When an interstitial Ti defect in the near-interface region of model 2 of the SiO$_2$/Si(001) stack (1.0 Å into the Si from interface 1, bonded to 3 O + 1 Si at charge +2, bonded to 3 O + 1 Si at charge -1) is calculated with r2SCAN (remark: one site in one model; shallow levels aren't counted), the stable defect charge at E$_F$ − E$_V$ = 0, with E$_V$ that of Si is 1 e and the stable charge state at the Si CBM is -1 e.